According to r2SCAN meta-GGA, the (103) surface of Hf2Zr3N4 (space group C2/m) has a surface energy of 1.68 J m-2.